Computed values

crystal	case	method	remark	result
InGaZnO₄ (amorphous, low density, 4.75 g/cm³)	24 Ga atoms, defect-free, quenched sample 6	HSE06 on r²SCAN geometries	such values missed their lab check; a learned potential made the glass	mean size of the quadrupole coupling C_Q of ⁷¹Ga (over all) 18.4 MHz; mean size of the quadrupole coupling C_Q of ⁷¹Ga (over the 22 bonded to 4 O) 18.8 MHz
amorphous phase of In-Ga-Zn-O with 2:2:1 cation stoichiometry	28 Ga atoms, defect-free, quenched sample 6	LAK on r²SCAN geometries	such values missed their lab check; a learned potential made the glass	mean size of the quadrupole coupling C_Q of ⁷¹Ga (over all) 16.3 MHz; mean size of the quadrupole coupling C_Q of ⁷¹Ga (over the 19 bonded to 4 O) 16.5 MHz; mean size of the quadrupole coupling C_Q of ⁷¹Ga (over the 9 bonded to 5 O) 15.7 MHz
amorphous phase of In-Ga-Zn-O with 1:2:1 cation stoichiometry	36 Ga atoms, defect-free, quenched sample 1	LAK on r²SCAN geometries	such values missed their lab check; a learned potential made the glass	mean size of the quadrupole coupling C_Q of ⁷¹Ga (over all) 17.1 MHz; mean size of the quadrupole coupling C_Q of ⁷¹Ga (over the 18 bonded to 4 O) 18.9 MHz; mean size of the quadrupole coupling C_Q of ⁷¹Ga (over the 17 bonded to 5 O) 15.1 MHz
Ga-Zn-O in the amorphous phase (Ga:Zn at. ratio 1:1)	36 Ga atoms, defect-free, quenched sample 2	LAK on r²SCAN geometries	such values missed their lab check; a learned potential made the glass	mean size of the quadrupole coupling C_Q of ⁷¹Ga (over all) 16.9 MHz; mean size of the quadrupole coupling C_Q of ⁷¹Ga (over the 27 bonded to 4 O) 16.0 MHz; mean size of the quadrupole coupling C_Q of ⁷¹Ga (over the 9 bonded to 5 O) 19.5 MHz
amorphous phase of In-Ga-Zn-O with 3:1:2 cation stoichiometry	12 Ga atoms, defect-free, quenched sample 2	HSE06 on r²SCAN geometries	such values missed their lab check; a learned potential made the glass	mean size of the quadrupole coupling C_Q of ⁷¹Ga (over all) 18.1 MHz; mean size of the quadrupole coupling C_Q of ⁷¹Ga (over the 6 bonded to 4 O) 19.2 MHz; mean size of the quadrupole coupling C_Q of ⁷¹Ga (over the 5 bonded to 5 O) 16.5 MHz
amorphous In-Ga-Zn oxide (In:Ga:Zn = 1:1:2)	18 Ga atoms, defect-free, quenched sample 3	HSE06 on r²SCAN geometries	such values missed their lab check; a learned potential made the glass	mean size of the quadrupole coupling C_Q of ⁷¹Ga (over all) 17.6 MHz; mean size of the quadrupole coupling C_Q of ⁷¹Ga (over the 13 bonded to 4 O) 15.8 MHz; mean size of the quadrupole coupling C_Q of ⁷¹Ga (over the 5 bonded to 5 O) 22.1 MHz
amorphous phase of In-Ga-Zn-O with 1:1:4 cation stoichiometry	12 Ga atoms, defect-free, quenched sample 4	r²SCAN with semicore states	such values missed their lab check; a learned potential made the glass	mean size of the quadrupole coupling C_Q of ⁷¹Ga (over all) 17.2 MHz
amorphous phase of In-Ga-Zn-O with 2:1:3 cation stoichiometry	12 Ga atoms, defect-free, quenched sample 2	HSE06 on r²SCAN geometries	such values missed their lab check; a learned potential made the glass	mean size of the quadrupole coupling C_Q of ⁷¹Ga (over all) 14.3 MHz; mean size of the quadrupole coupling C_Q of ⁷¹Ga (over the 9 bonded to 4 O) 12.8 MHz; mean size of the quadrupole coupling C_Q of ⁷¹Ga (over the 3 bonded to 5 O) 18.9 MHz
In-Ga-O in the amorphous phase (In:Ga at. ratio 3:1)	defect-free	r²SCAN	such values missed their lab check; a learned potential made the glass	mean size of the quadrupole coupling C_Q of ⁷¹Ga (highest of 4 quenched samples) 17.5 MHz; scatter (1σ) of the mean size of the quadrupole coupling C_Q of ⁷¹Ga (over 4 quenched samples) 1.1 MHz
amorphous phase of In-Ga-Zn-O with 2:1:1 cation stoichiometry	18 Ga atoms, defect-free, quenched sample 1	HSE06 on r²SCAN geometries	such values missed their lab check; a learned potential made the glass	mean size of the quadrupole coupling C_Q of ⁷¹Ga (over all) 17.1 MHz; mean size of the quadrupole coupling C_Q of ⁷¹Ga (over the 11 bonded to 4 O) 17.5 MHz; mean size of the quadrupole coupling C_Q of ⁷¹Ga (over the 6 bonded to 5 O) 18.0 MHz
amorphous phase of In-Ga-Zn-O with 2:1:2 cation stoichiometry	14 Ga atoms, defect-free, quenched sample 1	HSE06 on r²SCAN geometries	such values missed their lab check; a learned potential made the glass	mean size of the quadrupole coupling C_Q of ⁷¹Ga (over all) 16.1 MHz; mean size of the quadrupole coupling C_Q of ⁷¹Ga (over the 9 bonded to 4 O) 15.4 MHz; mean size of the quadrupole coupling C_Q of ⁷¹Ga (over the 5 bonded to 5 O) 17.3 MHz
In-Ga-O in the amorphous phase (In:Ga at. ratio 1:5)	60 Ga atoms, defect-free, quenched sample 2	LAK on r²SCAN geometries	such values missed their lab check; a learned potential made the glass	mean size of the quadrupole coupling C_Q of ⁷¹Ga (over all) 16.2 MHz; mean size of the quadrupole coupling C_Q of ⁷¹Ga (over the 34 bonded to 4 O) 15.9 MHz; mean size of the quadrupole coupling C_Q of ⁷¹Ga (over the 20 bonded to 5 O) 18.1 MHz; mean size of the quadrupole coupling C_Q of ⁷¹Ga (over the 6 bonded to 6 O) 12.0 MHz
amorphous phase of In-Ga-Zn-O with 4:1:1 cation stoichiometry	12 Ga atoms, defect-free, quenched sample 1	r²SCAN with semicore states	such values missed their lab check; a learned potential made the glass	mean size of the quadrupole coupling C_Q of ⁷¹Ga (over all) 19.1 MHz; mean size of the quadrupole coupling C_Q of ⁷¹Ga (over the 6 bonded to 4 O) 19.2 MHz; mean size of the quadrupole coupling C_Q of ⁷¹Ga (over the 6 bonded to 5 O) 19.0 MHz
amorphous-phase Ga₂O₃	defect-free	r²SCAN with semicore states	such values missed their lab check; a learned potential made the glass	mean size of the quadrupole coupling C_Q of ⁷¹Ga (highest of 4 quenched samples) 18.8 MHz; scatter (1σ) of the mean size of the quadrupole coupling C_Q of ⁷¹Ga (over 4 quenched samples) 0.7 MHz
amorphous phase of In-Ga-Zn-O with 2:3:1 cation stoichiometry	36 Ga atoms, defect-free, quenched sample 1	r²SCAN	such values missed their lab check; a learned potential made the glass	mean size of the quadrupole coupling C_Q of ⁷¹Ga (over all) 16.1 MHz; mean size of the quadrupole coupling C_Q of ⁷¹Ga (over the 27 bonded to 4 O) 16.4 MHz; mean size of the quadrupole coupling C_Q of ⁷¹Ga (over the 9 bonded to 5 O) 15.3 MHz
amorphous phase of In-Ga-Zn-O with 5:1:6 cation stoichiometry	6 Ga atoms, defect-free, quenched sample 2	r²SCAN	such values missed their lab check; a learned potential made the glass	mean size of the quadrupole coupling C_Q of ⁷¹Ga (over all) 18.4 MHz; mean size of the quadrupole coupling C_Q of ⁷¹Ga (over the 5 bonded to 4 O) 17.5 MHz
amorphous In-Ga-Zn oxide (In:Ga:Zn = 1:3:2)	36 Ga atoms, defect-free, quenched sample 5	r²SCAN with semicore states	such values missed their lab check; a learned potential made the glass	mean size of the quadrupole coupling C_Q of ⁷¹Ga (over all) 16.2 MHz; mean size of the quadrupole coupling C_Q of ⁷¹Ga (over the 28 bonded to 4 O) 16.9 MHz; mean size of the quadrupole coupling C_Q of ⁷¹Ga (over the 7 bonded to 5 O) 14.3 MHz
amorphous In-Ga-Zn oxide (In:Ga:Zn = 4:2:3)	16 Ga atoms, defect-free, quenched sample 1	r²SCAN	such values missed their lab check; a learned potential made the glass	mean size of the quadrupole coupling C_Q of ⁷¹Ga (over all) 13.9 MHz; mean size of the quadrupole coupling C_Q of ⁷¹Ga (over the 9 bonded to 4 O) 13.6 MHz; mean size of the quadrupole coupling C_Q of ⁷¹Ga (over the 7 bonded to 5 O) 14.3 MHz
amorphous phase of In-Ga-Zn-O with 5:1:3 cation stoichiometry	8 Ga atoms, defect-free, quenched sample 1	LAK on r²SCAN geometries	such values missed their lab check; a learned potential made the glass	mean size of the quadrupole coupling C_Q of ⁷¹Ga (over all) 16.8 MHz
In-Ga-O in the amorphous phase (In:Ga at. ratio 1:2)	48 Ga atoms, defect-free, quenched sample 1	LAK on r²SCAN geometries	such values missed their lab check; a learned potential made the glass	mean size of the quadrupole coupling C_Q of ⁷¹Ga (over all) 17.4 MHz; mean size of the quadrupole coupling C_Q of ⁷¹Ga (over the 18 bonded to 4 O) 16.1 MHz; mean size of the quadrupole coupling C_Q of ⁷¹Ga (over the 27 bonded to 5 O) 17.5 MHz; mean size of the quadrupole coupling C_Q of ⁷¹Ga (over the 3 bonded to 6 O) 23.6 MHz
amorphous phase of In-Ga-Zn-O with 1:3:6 cation stoichiometry	21 Ga atoms, defect-free, quenched sample 1	HSE06 on r²SCAN geometries	such values missed their lab check; a learned potential made the glass	mean size of the quadrupole coupling C_Q of ⁷¹Ga (over all) 19.8 MHz; mean size of the quadrupole coupling C_Q of ⁷¹Ga (over the 18 bonded to 4 O) 20.0 MHz; mean size of the quadrupole coupling C_Q of ⁷¹Ga (over the 3 bonded to 5 O) 18.3 MHz
In-Ga-O in the amorphous phase (In:Ga at. ratio 2:1)	24 Ga atoms, defect-free, quenched sample 1	LAK on r²SCAN geometries	such values missed their lab check; a learned potential made the glass	mean size of the quadrupole coupling C_Q of ⁷¹Ga (over all) 18.2 MHz; mean size of the quadrupole coupling C_Q of ⁷¹Ga (over the 15 bonded to 4 O) 18.1 MHz; mean size of the quadrupole coupling C_Q of ⁷¹Ga (over the 9 bonded to 5 O) 18.3 MHz
amorphous Ga-Zn oxide (Ga:Zn = 1:5)	12 Ga atoms, defect-free, quenched sample 2	r²SCAN	such values missed their lab check; a learned potential made the glass	mean size of the quadrupole coupling C_Q of ⁷¹Ga (over all) 17.9 MHz
amorphous phase of In-Ga-Zn-O with 3:1:1 cation stoichiometry	14 Ga atoms, defect-free, quenched sample 2	r²SCAN with semicore states	such values missed their lab check; a learned potential made the glass	mean size of the quadrupole coupling C_Q of ⁷¹Ga (over all) 17.2 MHz; mean size of the quadrupole coupling C_Q of ⁷¹Ga (over the 7 bonded to 4 O) 21.0 MHz; mean size of the quadrupole coupling C_Q of ⁷¹Ga (over the 7 bonded to 5 O) 13.3 MHz